DFT results

CoPdAs6 [C2/m, monoclinic] / DFT (PBEsol) / volume: 18.4 Å³/atom
PtPd3 [I4/mmm, tetragonal], (100) facet, t_film = 5.8 Å / DFT (r2SCAN) / work function: 5.23 eV
V15W [Cmmm, orthorhombic], neutral vanadium vacancy defect (Va_V) (site 4 of 7), supercell of 32 atoms, under tungsten-rich conditions / hybrid DFT (HSE06) (remark: doubtful: it includes the strain energy of another functional's geometry) / formation energy: 2.77 eV
CdGaSbTe [R3m, rhombohedral] / DFT (r2SCAN) (remark: doubtful: the gap is so narrow that the bands may be inverted) / mean electron effective mass: 0.02 m_e
TiCoSn [P6_3/mmc, hexagonal], (10-10) facet, t_film = 11.4 Å / r2SCAN-L / density of states within about 0.2 eV of the Fermi level: 1.129 states/eV per atom
PrCu2Sn2 [P4/nmm] / SOGGA / density of states within about 0.2 eV of the Fermi level: 1.894 states/eV per atom / spin polarisation near the Fermi level: 80.02 % / largest spin moment on one atom: 2.008 μB
Y2InSn2 [P4/mbm, tetragonal], neutral Sn vacancy defect (VSn), 30 atoms per supercell / HSEsol / density of states within about 0.4 eV of the Fermi level: 0.415 states/eV per atom
LiO3 [Imm2], (010) surface, 12.4 Å film / DFT (PBEsol) / calculated band gap: 0.00 eV
Ca2N2I [C2/c] / DFT-LDA / density of states within about 0.2 eV of the Fermi level: 0.427 states/eV per atom
CoPt2 [Cmcm, orthorhombic], (001) facet, t_film = 7.6 Å / optPBE-vdW / calculated band gap: 0.00 eV
Zr4CN3 [P4/mmm, tetragonal], Ge substitutional on C (GeC), 1 out of 4 / DFT (r2SCAN) / density of states within about 0.4 eV of the Fermi level: 0.301 states/eV per atom
WRh2Co, slab model of the (100) surface, approximately 8 Å in thickness, {0001}-oriented in the parent hexagonal frame, copper in place of the outermost cobalt / hybrid DFT (HSE06) (remark: doubtful: a missing or small moment may come from starting with too little spin, or none) / work function: 5.17 eV
Co3Ga [Fm-3m, cubic], Ni substitutional on Co (NiCo) (next to 8 Co), 1 out of 24 / DFT (PBEsol) / substitution energy: -0.05 eV
MgPt2In, (100) film, about 8 Å thick ({110} on the underlying tetragonal axes), with Sn for the outermost In / DFT (PBEsol) (remark: doubtful) / density of states within about 0.2 eV of the Fermi level: 0.348 states/eV per atom
Y5PdAl4 [P4/mmm, tetragonal], neutral Y on the Al site (YAl) (8-fold site), 40 atoms per supercell / DFT (PBEsol) / density of states within about 0.4 eV of the Fermi level: 0.654 states/eV per atom
Zn3Al5 [R-3m, rhombohedral] / hybrid DFT (HSE06) / bulk modulus: 80 GPa